amorphous SiO2 with 4.1×10¹⁴ OH/cm², reaction O-H* + Ru(cymene)(chd) → O-Ru(chd)(cymene·H)* (Ru(cymene)(chd) = (1,3-cyclohexadiene)(p-cymene)ruthenium) at a full inhibitor layer of bis(dimethylamino)dimethylsilane (bound by SiMe2(NMe2)2 + H* → SiC4H12N* + C2H7N; 2.1 per nm²), less one molecule per cell,, A = 1.45 nm² per cell by optB88-vdW//r2SCAN+rVV10 (remark: not checked against measurements; one patch of a glass that a learned potential made; the reference layer relaxed to a lower form; the slab has a lower form) => energy of the transition state with respect to the separated reactants 0.55 eV, Ea from the adsorbed state 1.85 eV, ΔE‡ shift of the TS level by the inhibitor (inhibited − uninhibited, best site on each) 0.62 eV, E(adsorbed products) − E(separated reactants) -0.21 eV
W(110) (clean surface), reaction Hf(NEtMe)4 → Hf(NEtMe)3* + NEtMe* (Hf(NEtMe)4 = tetrakis(ethylmethylamido)hafnium) at a full inhibitor layer of pyridine (bound by pyridine → C5H4N* + ½ H2; 4.7 per nm²), A = 1.48 nm² per cell by r2SCAN+rVV10 (remark: not checked against measurements; from a constrained structure, not a true saddle; the inhibitors move aside, over an unknown barrier) => energy of the transition state with respect to the separated reactants 4.52 eV, Ea from the adsorbed state 5.26 eV, ΔE‡ shift of the TS level by the inhibitor (inhibited − uninhibited, best site on each) 7.79 eV
amorphous Si3N4 with 4.3 NH2 and 4.3 NH per nm², reaction [C2H2N3]* + HfCl4 → Cl* + [C2H2N3]HfCl3 at a full inhibitor layer of 1,2,4-triazole (bound by triazole + NH2* → C2H2N3* + NH3; 3.4 per nm²), less one molecule per cell,, 1.16 nm² cell by rev-vdW-DF2//r2SCAN+rVV10 (remark: not checked against measurements; from a constrained structure, not a true saddle; its edge-sharing tetrahedra may be unusually reactive; one patch of a glass that a learned potential made; the slab has a lower form) => energy of the transition state with respect to the separated reactants 0.41 eV, Ea from the adsorbed state 2.20 eV
Ru(0001) (clean surface), reaction [C4H6O]H* + RuO4 → [C4H6O]ORuO2(OH)* at a full inhibitor layer of butanal (bound by butanal → C4H7O* + ½ H2; 3.8 per nm²), A = 1.57 nm² per cell by optB88-vdW//r2SCAN+rVV10 (remark: not checked against measurements; its electronic state is in doubt) => energy of the transition state with respect to the separated reactants -0.54 eV